According to r²SCAN, HfSn2N4 in #6 has an electron effective mass of 0.24 m_e.

According to r²SCAN, TaW3GeSi7 in #8 ([010] axis strained uniaxially by +3%) has a lattice parameter a of 8.527 Å, a cell length b of 3.330 Å, a lattice parameter c of 12.46 Å, a calculated density of 9.847 g cm⁻³, a mean distance to the closest neighbouring atom of 2.613 Å and a shortest Si–X distance (X in the first shell) of 2.589 Å.

At the r²SCAN level, EuTe (europium(II) telluride) in #225 shows a total magnetic moment per atom of 3.5 μB/atom.

According to RPBE, Sr2HfSnO6 in #83 (pressurized to 12 GPa) has a calculated band gap of 3.8 eV.